Simulation summary

| Compound | System | Functional | Remark | Lower limit of log10 of the uptake rate on Ru(0001) over that on SiOCH (150 °C) | Lower limit of log10 of the uptake rate on Ru(0001) over that on SiOCH (250 °C) | Lower limit of log10 of the uptake rate on Ru(0001) over that on SiOCH (350 °C) | Upper limit of log10 of the uptake rate on Ru(0001) over that on SiOCH (150 °C) | Upper limit of log10 of the uptake rate on Ru(0001) over that on SiOCH (250 °C) | Upper limit of log10 of the uptake rate on Ru(0001) over that on SiOCH (350 °C) |
|---|---|---|---|---|---|---|---|---|---|
| pristine Ru(0001) against a methylated amorphous SiO2 model of SiOCH bearing 2.8 Si-CH3 and 1.4 OH groups per nm² | initial uptake of (1-ethyl-1,4-cyclohexadiene)(ethylbenzene)ruthenium after the inhibitor acetylacetone (enol) (100 Pa; a full layer wherever it stays), p_precursor = 10 Pa | transition-state theory on rev-vdW-DF2//r2SCAN+rVV10 (no better than guessing on published processes) | this method missed its lab check on sticking probabilities; first steps on ideal surfaces, not a film's selectivity; one patch of a glass that a learned potential made; the limits are for a further step that takes 1 s or no time; the slab may have a lower form; this approach missed its lab check on selectivity; uptake on Ru(0001) is rough; uptake on SiOCH may be too low | -13.2 | -10.2 | -8.2 | -10.6 | -5.6 | -2.8 |